{"formula": "Cd2HgSSe2", "sg": "I-4m2", "case": "(100) slab, thickness t = 8.5 Å", "xc": "SCAN", "calculated E_g^dir [eV]": 1.210}
{"formula": "CsAgCl2", "sg": "P4/nmm", "case": "(100) slab, thickness t = 5.0 Å", "xc": "HSEsol", "calculated E_g^dir [eV]": 4.193}
{"formula": "TiSn2S6", "sg": "P-31m", "case": "sheet, 2 layers", "xc": "LDA", "calculated E_g^dir [eV]": 0.545}
{"formula": "Ga3NP2", "sg": "I-4m2", "case": "(100) slab, thickness t = 3.6 Å", "xc": "HSE06", "calculated E_g^dir [eV]": 2.025}